DFT results

The (110) surface of Ni2GeSi (Pmm2) (6.9 Å film) was studied in DFT (PBE), where its mean distance to the nearest neighbour equals 2.357 Å, its distance between the film's outermost nuclei equals 4.831 Å and its shortest distance between two atoms equals 2.304 Å. Within HSEsol, a neutral O interstitial in NbV3O8 (Cmmm) (24-atom cell) is found to have a net spin moment of the cell of 6 μB and a largest spin moment on one atom of 1.371 μB.